Simulation summary

r2SCAN+U predicts that Ni3GeV4O16 (C2/m) has a volume of 11.3 Å³/atom. r2SCAN+rVV10 gives the (01-1) surface of SrPd(SO3)2 (P-1) an ionization potential of 7.28 eV. a calculation of effective masses (r2SCAN on HSE06's structure, without spin-orbit coupling) predicts that GaLiGe2N4 (I-4) has a mean hole mass of 1.35 mₑ, a hole mass in the lightest direction of 1.21 mₑ, a hole mass in the heaviest direction of 1.43 mₑ, a density-of-states mass of the holes of 4.87 mₑ, a holes' distance to the next band at their edge of 0.00 eV and a holes' least distance to the next band, among the states near their edge of 0.00 eV. a learned potential, on slabs that it relaxed and DFT didn't gives ZrSiBi (I4/mmm) (face: (0 0 1)) a mean surface energy of the equilibrium shape, from slabs that a learned potential relaxed and DFT didn't of 1.13 J/m², a share of the equilibrium shape on its main form of face, from slabs that a learned potential relaxed and DFT didn't of 27 %, a flatness of the equilibrium shape, from slabs that a learned potential relaxed and DFT didn't of 1.39, an elongation of the equilibrium shape, from slabs that a learned potential relaxed and DFT didn't of 1, a sphericity of the equilibrium shape, from slabs that a learned potential relaxed and DFT didn't of 0.93 and a share of the equilibrium shape on {001}, from slabs that a learned potential relaxed and DFT didn't of 27 %. r2SCAN predicts that the (112) surface of ScCoPt5Sn (P4/mmm) (remark: on (112), O next to Sc, H to Pt and Sc) has a barrier to splitting adsorbed H2O in r2SCAN of 0.50 eV and a transition-state energy for splitting H2O in r2SCAN of -0.55 eV. HSE06 predicts that Sr3SiO5 (P4/ncc) has a computed band gap of 5.49 eV. r2SCAN gives Si2SeS3 (C2/c) a formation energy of -0.65 eV/atom. r2SCAN gives the (10-10) surface of CaO (P63/mmc) an ionization potential of 4.42 eV. r2SCAN+rVV10 predicts that the (100) surface of CuRb2P (Cmcm) has a semilocal ionisation energy of 1.27 eV and a semilocal electron affinity of -0.02 eV. HSE06 predicts that CdSe2O5 (P21/c) has a computed least direct gap of 5.01 eV and a computed band gap with spin-orbit coupling of 4.82 eV. r2SCAN+rVV10 predicts that the (001) surface of AlGaIr2Ba (P4/nmm) has a surface energy of 0.26 J/m2. r2SCAN predicts that OsGa3Cu4Te8 (P-4) has a formation energy of -0.15 eV/atom.